DFT results

At the r2SCAN+rVV10 level, Cu1 Fr2 O2 Rb2 (space group C2/m) shows a reflectance at 450 nm of 8 %, a reflectance at 550 nm of 6 %, a reflectance at 633 nm of 6 % and a reflectance at 650 nm of 6 %. According to DFT (r2SCAN), Ba1 Cu1 Zn4 (space group C2/m) has a reflectance at 450 nm of 65 %, a reflectance at 550 nm of 67 %, a reflectance at 633 nm of 62 % and a reflectance at 650 nm of 62 %.